cubic Cs2TeBr6(111)/cubic Ge(111) junction / r²SCAN+rVV10 with HSE06 band edges / valence offset (film less substrate) -1.62 eV / conduction offset (film less substrate) 0.147 eV
film of cubic ZrIr3(110) on tetragonal Bi2O2Se(103) / r²SCAN+rVV10 / shortest distance across 2.05 Å / interface dipole -0.363 eV
orthorhombic SrN6(113)/tetragonal CuGaS2(101) junction / r²SCAN+rVV10 with HSE06 band edges / valence offset (film less substrate) -2.08 eV / conduction offset (film less substrate) 0.647 eV
cubic InP(111)B/hexagonal CdSe(10-10) junction / r²SCAN+rVV10 with HSE06 band edges / valence offset (film less substrate) 0.551 eV / conduction offset (film less substrate) 0.476 eV
Ge/Si0.4375Ge0.5625 on Si(110) / HSE06 with spin–orbit coupling / electron barrier from the first layer into the second -0.0206 eV / hole barrier from the first layer into the second 0.488 eV / theoretical first layer's gap 0.173 eV / theoretical second layer's gap 0.640 eV
film of TiSi2(001) [Cmcm] on hexagonal Ru(10-10) / r²SCAN+rVV10 / work of separation 5.06 J/m² / shortest distance across 2.32 Å / contact potential -0.393 eV
film of cubic SrHg(110) on tetragonal Ba2ZnN2(001) / r²SCAN+rVV10 / shortest distance across 2.47 Å / interface dipole 1.98 eV
rutile-type SiO2(100) with an Ir(111) overlayer / r²SCAN+rVV10 (remark: this method failed a lab check: a work of adhesion's change between two substrates) / work of separation 0.400 J/m² / work of adhesion (at most twice the metal's surface energy) 0.395 J/m² / contact angle 150 degrees
Ca5As4P4 in No. 12 / DFT (r2SCAN) / magnetic moment 0.00 μB/atom
film of cubic ZrRu(100) on WC-type MoP(10-10) / r²SCAN+rVV10 / work of separation 4.94 J/m² / shortest distance across 2.62 Å / contact potential -1.19 eV
interface of Si1−xGex (x = 0.25) with Si1−xGex (x = 0.09375), coherently strained to (001)-oriented Si0.90625Ge0.09375 / HSE06 with spin–orbit coupling / electron barrier from the first layer into the second -0.0632 eV / hole barrier from the first layer into the second 0.163 eV / theoretical first layer's gap 0.980 eV / theoretical second layer's gap 1.08 eV
ReSi/amorphous Al2O3 stack / DFT (r2SCAN) (remark: a learned potential made the glass) / work function of the parted electrode 4.73 eV / unrelaxed work of separation 1.36 J/m²